Calculated properties

At the DD-r2SCAN level, a nearest-neighbor H$_{i}$–C$_{Si}$ pair in beta-Si$_{3}$N$_{4}$ (net spin 1 μB at charge -2 and 0 μB at charge -3, in a metastable form at charge -3) (remark: it has rearranged away from the named sites; one charge is never the lowest (negative U); from an extrapolated curve; such barriers missed their lab check, and real ones can be far lower) shows a classical capture barrier from the configuration-coordinate curves (hole capture at charge -3) of 2.31 eV. According to HSE, a nearest-neighbor V$_{O}$–Sn$_{Si}$ pair in α-quartz SiO$_{2}$ [P3$_{2}$21] (net spin 0 μB at charge 0 and 1 μB at charge -1) (remark: such barriers missed their lab check, and real ones can be far lower) has a classical capture barrier from the configuration-coordinate curves (electron capture at charge 0) of 0.02 eV and a Marcus capture barrier (electron capture at charge 0) of 0.01 eV. According to DD-r2SCAN, a nearest-neighbor V$_{O}$–V$_{Ga}$ pair in InGaZnO$_{4}$ [P2/m] (with its cations ordered, on the O site with 2 Ga + 2 Zn neighbours at a mean 2.03 Å, net spin 1 μB at charge +2 and 2 μB at charge +1, in a metastable form at charge +1) (remark: one charge is never the lowest (negative U); such barriers missed their lab check, and real ones can be far lower) has a classical capture barrier from the configuration-coordinate curves (hole capture at charge +1) of 0.86 eV. According to HISS, S on O's site in monoclinic HfO2 [P21/c] (on the O site with 3 Hf neighbours at a mean 2.08 Å, net spin 0 μB at charge +6 and 1 μB at charge +5, in a metastable form at charge +6) (remark: it has rearranged away from the named sites; the same atoms are lower as another defect; one charge is never the lowest (negative U); an unsure charge correction; one vibration describes it poorly; the host also self-traps holes; such barriers missed their lab check, and real ones can be far lower) has a classical capture barrier from the configuration-coordinate curves (hole capture at charge +5) of 0.23 eV and a Marcus capture barrier (hole capture at charge +5) of 0.11 eV. According to HSE, a technetium-for-gallium substitution in beta-Ga2O3 (on the Ga site with 6 O neighbours at a mean 2.00 Å, net spin 3 μB at charge +1 and 2 μB at charge 0) (remark: such barriers missed their lab check, and real ones can be far lower) has a classical capture barrier from the configuration-coordinate curves (electron capture at charge +1) of 0.01 eV and a Marcus capture barrier (electron capture at charge +1) of 0.01 eV. At the r²SCAN level, Sn on Ga's site next to a vacancy of Ga in wurtzite GaN [P63mc] (net spin 1 μB at charge -1 and 0 μB at charge -2) (remark: such barriers missed their lab check, and real ones can be far lower) shows a classical capture barrier from the configuration-coordinate curves (electron capture at charge -1) of 0.07 eV, a Marcus capture barrier (electron capture at charge -1) of 0.13 eV and a Marcus capture barrier (hole capture at charge -2) of 0.54 eV. According to r²SCAN, Hg$_{Si}$ in 4H-SiC (on the hexagonal site of Si, net spin 1 μB at charge -1 and 0 μB at charge -2) (remark: such barriers missed their lab check, and real ones can be far lower) has a classical capture barrier from the configuration-coordinate curves (electron capture at charge -1) of 0.93 eV, a Marcus capture barrier (electron capture at charge -1) of 1.17 eV and a Marcus capture barrier (hole capture at charge -2) of 1.08 eV.